First-principles data

a learned potential gives amorphous Sb24Se56.2Te19.8 a specific mass of 5.227 g/cc and an atomic density of 31.85 atoms/nm³.

r2SCAN with HSE06's shift gives amorphous YHfZrON (15.1 at.% Y, 12 at.% Hf, 11.6 at.% Zr, 43.4 at.% O and 17.7 at.% N) (remark: a learned potential made the glass) a computed Tauc gap energy ET of 3.52 eV and a refractive index at 633 nm of 2.291.

r2SCAN+rVV10 gives amorphous Ge19Te46Se35 (remark: a learned potential made the glass) a gravimetric density of 4.944 g/cc, a Young's modulus (Y) of 17.1 GPa, an average coordination number of 2.44, an avg. bond length of 2.555 Å and a formation energy of -0.0389 eV atom⁻¹.

r2SCAN gives amorphous SiAlYON (25.8 at.% Si, 11.5 at.% Al, 2.4 at.% Y, 36.2 at.% O and 24.1 at.% N) (remark: a learned potential made the glass) a computed gap with tail states of 3.73 eV.

r2SCAN predicts that amorphous Ta62Sr38 oxide (remark: a learned potential made the glass) has an εs of 16.1.

r2SCAN with HSE06's shift predicts that amorphous Ge-S-Se (32 at.% S and 28 at.% Se, balance Ge) (remark: a learned potential made the glass; this method failed a lab check: Tauc gap, between like materials) has a computed Tauc gap energy ET of 1.44 eV.

r2SCAN gives amorphous Si52Al30Y18 oxide (remark: a learned potential made the glass) a formation energy of -3.111 eV atom⁻¹.

r2SCAN+rVV10 predicts that amorphous Ti63La37 oxide (remark: a learned potential made the glass) has a gravimetric density of 4.979 g/cc, a Young's modulus (Y) of 100 GPa, a mean cation coordination number of 6.31, an avg. bond length of 2.197 Å and a formation energy of -3.54 eV atom⁻¹.

r2SCAN+rVV10 predicts that amorphous boron silicon zirconium oxide (B0.39Si0.39Zr0.22O1.805) (remark: a learned potential made the glass) has a gravimetric density of 2.717 g/cc, a Young's modulus (Y) of 49.2 GPa, a mean cation coordination number of 3.98, an avg. bond length of 1.689 Å and a formation energy of -2.93 eV atom⁻¹.

r2SCAN+rVV10 gives amorphous Zn62Sn23In15 oxide (remark: a learned potential made the glass) a gravimetric density of 6.093 g/cc, a Young's modulus (Y) of 101 GPa, a mean cation coordination number of 4.86, an avg. bond length of 2.041 Å and a formation energy of -1.64 eV atom⁻¹.

r2SCAN predicts that amorphous zirconium hafnium tantalum oxide (Zr0.76Hf0.14Ta0.1O2.05) (remark: a learned potential made the glass) has an εs of 22.0.

r2SCAN predicts that amorphous yttrium tantalum aluminum oxide (Y0.63Ta0.27Al0.1O1.77) (remark: a learned potential made the glass) has an εs of 19.9.

r2SCAN with HSE06's shift gives amorphous silicon aluminum hafnium oxide (Si0.36Al0.35Hf0.29O1.825) (remark: a learned potential made the glass) a computed Tauc gap energy ET of 5.91 eV and a refractive index at 633 nm of 1.737.

r2SCAN gives amorphous hafnium strontium oxide (Hf0.89Sr0.11O1.89) (remark: a learned potential made the glass) an εs of 17.4.

r2SCAN gives amorphous hafnium aluminum lanthanum silicon oxide (Hf0.46Al0.44La0.05Si0.05O1.755) (remark: a learned potential made the glass) an εs of 14.0.

r2SCAN gives amorphous H46C19N19Si16 at 2.054 g/cm³ (remark: a learned potential made the glass) an εs of 5.55.